Calculated properties

Crystal; Space group; Functional; Average volume per atom [Å³/atom]
PtCuAl2; Fm-3m; EAM (force field); 13.9